DFT results

Task: estimate the r²SCAN+rVV10 result for CsYSn4S10 (space group P-1).
Answer: calculated energy gap of a single layer in vacuum 1.99 eV

Task: estimate the rev-vdW-DF2 result for RbK2I2 (space group P4/nmm).
Answer: calculated energy gap of a single layer in vacuum 0.00 eV